DFT results

Calculations on RbMgBiCl6 (P312) (at 4.5 GPa) with HSE06 hybrid DFT yield an E_onset (α = 10 μm⁻¹) of 5.117 eV, an optical reflectance for 589 nm light of 9.286 %, a RI at 589 nm of 1.877, a k (589 nm) of 0.000, a RI at 193 nm of 2.470 and a k (193 nm) of 0.543.